We ran PBE on InGaPAs (I212121) and found that its transverse speed of sound in a polycrystal is 2.711 km/s and its elastic Debye temperature is 306.9 K.